Computed values

[r2SCAN] Na2Mn3O7 [P-1]: mass per unit volume = 3.98 g cm⁻³, energy above the lowest-energy combination of other phases = -63 meV atom⁻¹, E_coh = 4.71 eV atom⁻¹
[r2SCAN+rVV10] Ba2ZnAs2 [Ibam]: maximum directional lattice thermal conductivity at room temperature from the Boltzmann transport equation with r2SCAN = 2.02 W/(m K)
[r2SCAN] ZrCoSi [Pnma] (remark: the magnetic order is undecided): magnetic moment per atom = 0.27 μ_B/atom
[HSE06+D3] ordered ZnSe0.2S0.8 [I-4m2]: magnetic moment per atom = 0.00 μ_B/atom
[r2SCAN] Ga2Si2O7 [C2/c]: E_form = -2.57 eV atom⁻¹
[r2SCAN] Hf2MnAl3 [R-3m]: shear modulus = 99 GPa, Young's modulus = 233 GPa
[HSE06] MgAl2O4 spinel [Fd-3m]: calculated bandgap energy = 7.18 eV
[r2SCAN] La3As2Te [P-3m1]: volume per atom = 31.2 Å³/atom